Simulation summary

1. methyl-terminated amorphous SiO$_{2}$ with residual OH (2.8 Si-CH$_{3}$ and 1.4 OH per nm²), a model of SiOCH, reaction O-H* + HfCl4 → O-HfCl3* + HCl, 1.45 nm² cell, gas at 10 Pa: transition-state theory on r2SCAN+rVV10 (remark: this method missed its lab check on sticking probabilities; one patch of a glass that a learned potential made; the slab may have a lower form) Arrhenius activation energy for reaction from the adsorbed state (250 °C) 0.56 eV, log10(ν / s⁻¹) of the reaction out of the adsorbed state at 250 °C 12.4, log k (base 10, k in s⁻¹) for the surface reaction from the adsorbed state at 250 °C 7.0, log10 of the reverse rate constant in s⁻¹ at 250 °C 9.4, log10 γ (γ = reaction probability per collision) at 250 °C -1.4
2. amorphous Si3N4 with 4.3 NH2 and 4.3 NH per nm², reaction N-H* + TaCl5 → N-TaCl4* + HCl, 1.16 nm² cell, gas at 10 Pa: transition-state theory on HSE06-D3(BJ)//r2SCAN+rVV10 (remark: r2SCAN+rVV10 missed its lab check on sticking probabilities; includes a surface proton's move; its edge-sharing tetrahedra may be unusually reactive; one patch of a glass that a learned potential made; the slab has a lower form) Arrhenius activation energy for reaction from the adsorbed state (250 °C) 0.98 eV, log k (base 10, k in s⁻¹) for the surface reaction from the adsorbed state at 250 °C 3.4